Simulation summary

Q: What does r²SCAN give for an O atom (bonded to 2 In and 1 Ga; 2.79 Å from the defect) at an O vacancy (charge 0; the missing O was bonded to 2 Ga and 1 Zn; nearest metals Ga at 1.4 Å, Ga at 1.6 Å, Zn at 2.2 Å, Ga at 3.3 Å and In at 3.3 Å) in low-density amorphous InGaZnO₄ (5.24 g/cm³) (remark: such values missed their lab check; a learned potential made the glass)?
A: The oxygen-17 quadrupolar coupling C_Q is 5.40 MHz and the EFG asymmetry parameter η is 0.33.

Q: What does r²SCAN give for an O atom (bonded to 4 In; 3.34 Å from the defect) at interstitial H (charge -1; as a hydroxyl; nearest metals Zn at 2.5 Å, Zn at 2.6 Å, In at 2.6 Å, In at 2.8 Å and Ga at 2.8 Å) in amorphous multicomponent oxide with In, Ga and Zn cations in a mole ratio of 2:1:1 (remark: such values missed their lab check; a learned potential made the glass; metals trap two of the electrons, and in HSE06 such forms are almost never as stable as charge +1; includes a lasting rearrangement of the glass; the sign means little, as η is near 1)?
A: The oxygen-17 quadrupolar coupling C_Q is 2.93 MHz and the EFG asymmetry parameter η is 0.97.

Q: What does HSE06 on r²SCAN geometries give for an O atom (bonded to 1 In and 2 Zn; to 1 In and 3 Zn without the defect; 1.52 Å from the defect) at interstitial H (charge -1; as a hydroxyl; nearest metals Zn at 2.4 Å, Zn at 2.5 Å, Zn at 2.5 Å, Zn at 2.6 Å and Zn at 2.7 Å) in amorphous In-Zn oxide (In:Zn = 1:5) (remark: such values missed their lab check; a learned potential made the glass; metals trap two of the electrons, and in HSE06 such forms are almost never as stable as charge +1; includes a lasting rearrangement of the glass; the sign means little, as η is near 1)?
A: The oxygen-17 quadrupolar coupling C_Q is -3.58 MHz.